Compound	Symmetry	Theory	L* value	CIELAB red-green coordinate a*	b* coordinate in CIELAB colour space	C*_ab
Zr2RhAu	Amm2	r2SCAN	76	2	2	3
Fe5Pd	Cmmm	r2SCAN	78	1	2	3